Computed values

Calculations on the reaction Ni* + 2 F* + 2 Sn(acac)2(g) → Ni vacancy + Ni(acac)2(g) + 2 SnF(acac)(g) at a top Ni atom (originally bonded to 5 F) on (110)-oriented NiF2 surface (periodic surface cell, 1.20 nm² in area) with r2SCAN+rVV10 (remark: this method missed its lab check on which materials etch; another spin state is close in energy) yield a net reaction energy per atom removed of 3.32 eV.